DFT results

crystal; symmetry; case; theory; remark; result
(10-11) CaO3Ti surface; No. 148; 13.1 Å film; LDA; -; CBM depth below vacuum 1.69 eV
RbTl4AgO2S; P4/mmm; -; HSE06; -; calculated energy band gap 0.00 eV
PS3Zn; No. 2; 2D form, 2 layers; rVV10; doubtful; hole effective mass (harmonic mean over directions) 1.423 m_e
Ta3TiVC5; R3m; neutral Ta vacancy (site 2 of 3), 40-atom cell; vdW-DF-cx; doubtful: the cells may differ in a second way, such as a distortion that only some of them made, so their differences needn't come from the stated change; N(E) within ~0.4 eV of E_F 0.334 states/eV per atom
CrNi6Sb; No. 123; Mn atom occupying a Ni lattice site (Mn_Ni) (next to 2 Cr, 8 Ni and 2 Sb), 1 in 24; MACE-MPA-0 (machine-learned potential); -; ΔE_sub 0.04 eV
AgCu2In8Ni; No. 21; -; r²SCAN; -; "unit cell dimension a 5.346 angstrom; b lattice parameter 9.404 angstrom; unit cell dimension c 9.500 angstrom"
(100) Ga2VZn surface; No. 119; 5.4 Å film; PBEsol; -; "average distance from each atom to its closest neighbor 2.590 angstrom; distance between the top and bottom atomic planes of the slab 3.941 angstrom; closest atom–atom distance 2.530 angstrom"
ordered BeSnP0.5As1.5; No. 5; -; MACE-MPA-0 (machine-learned potential); -; compression modulus 67 GPa